Calculated properties

When a substitutional N impurity at the O site complexed with a substitutional B impurity at the Mg site in rock salt MgO (charge 0, atom: Mg with 5 O at 2.02 to 2.17 Å, 1 N at 2.12 Å and 1 B at 2.35 Å, 2.1 Å from the defect) is calculated with PBEsol ΔSCF on r2SCAN geometries (remark: such values missed their lab check, which had only other elements; the frozen core may make Mg's shifts 10 to 20% too large), the Mg 2p core-level binding energy shift from the defect-free crystal is -0.06 eV. When Mg on Si's site next to N on C's site in 4H-SiC (P63mc) (4H polytype, charge -1, on the Si site with 4 C at 1.88 to 1.89 Å and the C site with 4 Si at 1.88 to 1.90 Å, atom: Mg with 3 C at 2.07 to 2.09 Å and 1 N at 2.09 Å, part of the defect) is calculated with r2SCAN ΔSCF (remark: such values missed their lab check, which had only other elements; the frozen core may make Mg's shifts 10 to 20% too large), the Mg 2p XPS chemical shift vs. Mg on the Si site (q = -2) is 0.99 eV, the Mg 2p initial-state CLS vs. Mg_Si (q = -2) is 0.90 eV and the final-state component of the Mg 2p CLS (vs. Mg_Si with q = -2) is 0.09 eV.